Computed values

formula; case; method; product-state bond length of the newly formed O–In bond [angstrom]; product-state bond length of the newly formed H–N bond [angstrom]
bare InN(11-20) surface; "reaction H2O(g) → OH* + H* (dissociative adsorption; OH goes to the In atom and H to the N atom) at two bonded surface atoms (bare In and bare N), 1.40 nm² cell"; r²SCAN+rVV10; 2.02; 1.02